formula, system, theory, remark, thermochemical threshold at 0 K [eV]
the gas-phase dissociative ionization e⁻ + Si(NH2)(OMe)2 → Si(OMe)2⁺ + NH2 + 2 e⁻, -, CCSD(T)//ωB97X-D3(BJ), not checked against measurements, 11.01
the gas-phase dissociative ionization e⁻ + SnEt2Cl2 → SnEt2Cl + Cl⁺ + 2 e⁻, -, r2SCAN-D4//ωB97X-D3(BJ), not checked against measurements, 17.03
gas-phase ion-pair formation e⁻ + NiH(acac) → Ni(acac)⁺ + H⁻ + e⁻, acac: acetylacetonato, r2SCAN-D4//ωB97X-D3(BJ), not checked against measurements, 8.95
RuF + Cl⁻ channel of DEA to gaseous RuFCl, -, CCSD(T)//ωB97X-D3(BJ), not checked against measurements, 0.84
gas-phase dissociative ionization e⁻ + B(tBu)Cl2 → B(tBu)Cl⁺ + Cl + 2 e⁻, -, ωB97M-V//ωB97X-D3(BJ), not checked against measurements, 11.57
the gas-phase dissociative electron attachment e⁻ + Si(nPr)Cl3 → Si(nPr)Cl2⁻ + Cl, -, ωB97M-V//ωB97X-D3(BJ), not checked against measurements, 2.57
gas-phase dissociative ionization e⁻ + SiF4(NMe3) → SiF3(NMe3) + F⁺ + 2 e⁻, -, r2SCAN-D4//ωB97X-D3(BJ), not checked against measurements, 24.12
gas-phase ion-pair formation e⁻ + Si(iPr)F3 → SiF3⁻ + iPr⁺ + e⁻, -, CCSD(T)//ωB97X-D3(BJ), not checked against measurements, 9.08
the gas-phase dissociative ionization e⁻ + Al(NMe2)3 → Al(NMe2)2 + NMe2⁺ + 2 e⁻, -, r2SCAN-D4//ωB97X-D3(BJ), "not checked against measurements; a ground state's spin is unsure; the ion is taken intact, though it has a lower isomer", 12.24
Si(SH) + H⁻ channel of DEA to gaseous SiH(SH), -, r2SCAN-D4//ωB97X-D3(BJ), not checked against measurements, 2.37
the gas-phase dissociative ionization e⁻ + YCl2(NCO) → YCl(NCO)⁺ + Cl + 2 e⁻, -, ωB97M-V//ωB97X-D3(BJ), not checked against measurements, 11.78
gas-phase dissociative electron attachment e⁻ + SiPh(OMe)2 → SiPh(OMe) + OCH3⁻, -, PBE0-D3(BJ)//ωB97X-D3(BJ), not checked against measurements, 1.82
the gas-phase dissociative ionization e⁻ + InH2Ph → InHPh + H⁺ + 2 e⁻, -, ωB97M-V//ωB97X-D3(BJ), not checked against measurements, 16.55
the gas-phase dissociative electron attachment e⁻ + IrCp(N2) → IrCp⁻ + N2, -, B2GP-PLYP-D3(BJ)//ωB97X-D3(BJ), not checked against measurements, 0.50
gas-phase dissociative ionization e⁻ + GeEt3 → GeEt2⁺ + C2H5 + 2 e⁻, -, r2SCAN-D4//ωB97X-D3(BJ), not checked against measurements, 9.31
process CH2(SiCl3)2(g) + e⁻ → SiCl3CH2SiCl2(g) + Cl⁺(g) + 2e⁻, parent molecule: bis(trichlorosilyl)methane, PBE0-D3(BJ)//ωB97X-D3(BJ), not checked against measurements, 17.63
the gas-phase dissociative electron attachment e⁻ + SbOBr3 → SbOBr2 + Br⁻, -, ωB97M-V//ωB97X-D3(BJ), not checked against measurements, -1.21
gas-phase dissociative electron attachment e⁻ + GeMe(vinyl) → GeMe + C2H3⁻, -, r2SCAN-D4//ωB97X-D3(BJ), not checked against measurements, 2.53
the gas-phase ion-pair formation e⁻ + Ru(C2Me2)(CO)3 → Ru(CO)3⁻ + MeC≡CMe⁺ + e⁻, C2Me2: 2-butyne, PBE0-D3(BJ)//ωB97X-D3(BJ), not checked against measurements, 9.30
gas-phase dissociative electron attachment e⁻ + nBuNH2 → nBu⁻ + NH2, parent molecule: butylamine, r2SCAN-D4//ωB97X-D3(BJ), not checked against measurements, 3.44
the gas-phase dissociative ionization e⁻ + SbCl2(SH) → SbCl2 + SH⁺ + 2 e⁻, -, B2GP-PLYP-D3(BJ)//ωB97X-D3(BJ), not checked against measurements, 12.85
RuCl(OH) + Cl⁻ channel of DEA to gaseous RuCl2(OH), -, r2SCAN-D4//ωB97X-D3(BJ), not checked against measurements; a ground state's spin is unsure, -0.55
MoS + F⁻ channel of DEA to gaseous MoSF, -, CCSD(T)//ωB97X-D3(BJ), not checked against measurements; some of this molecule's thresholds have a large triples correction, 2.36
the gas-phase dissociative ionization e⁻ + ZrCl4(py) → ZrCl4 + pyridine⁺ + 2 e⁻, py: pyridine, ωB97M-V//ωB97X-D3(BJ), not checked against measurements, 10.11